Formula	Symmetry	System	Method	Result
RbMgH2F	P4/mmm, #123	-	HSE	calculated energy band gap 3.80 eV
CaYSe2	P4/mmm	-	M06-SX	calculated energy band gap 0.00 eV
HfCu2	P6/mmm, #191	-	N12	formation enthalpy -0.09 eV/atom
1T-HfSe2	-	biaxially strained by -2.4% in the (0001) plane	rVV10	frequency of the lowest Γ-point optical mode (negative values denote imaginary frequencies) 82.73 cm⁻¹; average lattice thermal conductivity at 300 K 7.371 W/(m K); lattice contribution to the thermal conductivity normal to the c axis at 300 K 10.18 W/(m K); κ_l,avg (300 K, no isotope scattering) 7.449 W/(m K)